At the DFT (PBE) level, AlGaSb₂ (space group No. 31) shows a calculated bandgap of 0.4 eV. At the GW (G₀W₀@PBEsol) level, Ga2AsCl (space group Pmn21) shows a calculated bandgap of 1.5 eV. At the DFT (PBE) level, Hf substituting for Ti in rutile TiO2 (space group P42/mnm) (1 in 8) (remark: doubtful) shows an energy of substitution of -1.3 eV. At the r2SCAN+D3(BJ) level, S₃Se₃Sn₂Ti (space group No. 146) (remark: doubtful: the gap is so narrow that the bands may be inverted) shows an orientationally averaged effective hole mass (harmonic average) of 0.461 m₀. At the DFT (PBEsol) level, the (110) facet of GeO₄Si (space group No. 20) (15.2-Å-thick slab) (remark: doubtful: it includes the strain energy of another functional's geometry) shows a γ_surf of 0.9 J/m². At the r2SCAN+rVV10 level, a sheet of rucklidgeite (PbBi2Te4) (space group R-3m) (2 layers) shows a mean nearest-neighbour distance of 3.127 angstrom, a z_max − z_min of the atomic positions of 25.59 angstrom and an average interlayer spacing of 14.29 angstrom. According to PBE+D3(BJ), the (110) facet of HP3-S₂Si (13.3-Å-thick slab) has a CBM depth below vacuum of 4.3 eV. According to PBE+D3, a freestanding sheet of BiS₃Sb (space group No. 8) (1 monolayer) has a CBM depth below vacuum of 4.9 eV.